Calculated properties

formula, space group, theory, D_calc [g/cm³], ΔE vs. competing phases [meV atom⁻¹], cohesive energy [eV/atom], N(EF) [per eV per atom]
Pt3La2Ge5, P4/nmm, r²SCAN, 10.23, 26, 5.34, 0.44